r²SCAN+rVV10 gives a neutral O monovacancy (V_{O}) in CsOH·3H2O (No. 14) a change of the net moment by a vacancy of 0.00 μB.
LDA gives a neutral In vacancy in In2Ti8N7 (P-6m2) a change of the net moment by a vacancy of 0.00 μB.
r2SCAN gives a neutral Zr vacancy in Ba2ZrNbO6 (R-3) a change of the net moment by a vacancy of 0.00 μB.
PBEsol gives a neutral O monovacancy (V_{O}) in Ag2Pd2O7 (No. 227) a change of the net moment by a vacancy of 0.00 μB.
r2SCAN predicts that a neutral Bi vacancy in Ca5Ag2Bi (I4/mcm) has a change of the net moment by a vacancy of -1.27 μB.
r²SCAN+rVV10 predicts that a neutral Hg monovacancy (V_{Hg}) in Ag2HgSnTe4 (No. 121) has a change of the net moment by a vacancy of 0.00 μB.
r²SCAN+U predicts that a neutral O monovacancy (V_{O}) in Li6MnO4 (No. 137) has a change of the net moment by a vacancy of 0.00 μB.
r²SCAN+rVV10 gives a neutral Ag vacancy in Ag2Te2S (C2/m) a change of the net moment by a vacancy of 0.00 μB.
r2SCAN predicts that a neutral C monovacancy (V_{C}) in GeSi7C8 (No. 160) has a change of the net moment by a vacancy of 1.06 μB.
r2SCAN gives a neutral Bi monovacancy (V_{Bi}) in BiAlS2 (No. 13) a change of the net moment by a vacancy of 0.00 μB.
r2SCAN gives a neutral O monovacancy (V_{O}) in MgZn10Al18HfO40 (No. 12) a change of the net moment by a vacancy of 0.00 μB.
r2SCAN predicts that a neutral N vacancy in Li9W11N20 (C2/m) has a change of the net moment by a vacancy of 0.00 μB.
r²SCAN+rVV10 gives a neutral S monovacancy (V_{S}) in CaPb2S3 (No. 71) a change of the net moment by a vacancy of 0.00 μB.
r2SCAN predicts that a neutral N monovacancy (V_{N}) in Ti3ON3 (No. 217) has a change of the net moment by a vacancy of 0.00 μB.
r2SCAN predicts that a neutral Zn monovacancy (V_{Zn}) in RbK6Li5Ba5Zn6GeF36 (No. 8) has a change of the net moment by a vacancy of 0.00 μB.
r2SCAN predicts that a neutral N monovacancy (V_{N}) in Si3B2N6 (No. 217) has a change of the net moment by a vacancy of 1 μB.
r²SCAN+rVV10 gives a neutral Se monovacancy (V_{Se}) in Ca6Ga2As2Se5 (No. 160) a change of the net moment by a vacancy of 0.00 μB.
r2SCAN predicts that a neutral Se monovacancy (V_{Se}) in Na3LiMo6Se8 (No. 1) has a change of the net moment by a vacancy of 0.00 μB.
r2SCAN predicts that a neutral Ti monovacancy (V_{Ti}) in Ti8Ru13Ge7 (No. 160) has a change of the net moment by a vacancy of -3.83 μB.
r2SCAN gives a neutral Pd vacancy in Sr2Pd2Al (Fdd2) a change of the net moment by a vacancy of 0.00 μB.
r2SCAN gives a neutral O monovacancy (V_{O}) in Mn4Sc3HfTi8O24 (No. 146) a change of the net moment by a vacancy of 0.00 μB.
r2SCAN gives a neutral Fe monovacancy (V_{Fe}) in Fe2NiPt2Cu (No. 43) a change of the net moment by a vacancy of -3.02 μB.
r²SCAN+rVV10 predicts that a neutral As monovacancy (V_{As}) in RhAsSe (No. 146) has a change of the net moment by a vacancy of 0.00 μB.
r²SCANh gives a neutral Ge vacancy in CaMg15Ge16AsN31 (P1) a change of the net moment by a vacancy of 0.00 μB.
r2SCAN predicts that a neutral C vacancy in Mo3CrC4 (P-6m2) has a change of the net moment by a vacancy of 1.36 μB.
r2SCAN predicts that a neutral N monovacancy (V_{N}) in Y3Si6N11 (No. 100) has a change of the net moment by a vacancy of 1 μB.
r2SCAN gives a neutral N vacancy in Li23Zr12N23 (P1) a change of the net moment by a vacancy of 0.00 μB.
r2SCAN gives a neutral N vacancy in Li3CoN2 (Ibam) a change of the net moment by a vacancy of 1 μB.
PBEsol gives a neutral Ca monovacancy (V_{Ca}) in CaRh3Ga2 (No. 191) a change of the net moment by a vacancy of 0.00 μB.
r²SCANh predicts that a neutral O monovacancy (V_{O}) in magnesium orthogermanate (No. 91) has a change of the net moment by a vacancy of 0.00 μB.
r²SCAN+rVV10 gives a neutral Te monovacancy (V_{Te}) in KSrCaYTe4 (No. 10) a change of the net moment by a vacancy of 0.00 μB.
r2SCAN gives a neutral Hf monovacancy (V_{Hf}) in HfTa2Nb2W12Os2 (No. 12) a change of the net moment by a vacancy of 0.00 μB.